Simulation summary

Q: What does r²SCAN+SOC give for Lu2IrCo (P4/mmm) (at 10 GPa)?
A: The DOS within ~0.2 eV of E<sub>F</sub> is 0.335 states/eV per atom, the largest atomic spin magnetic moment is 1.197 μ_B and the largest absolute orbital contribution to an atom's magnetic moment is 0.033 μ_B.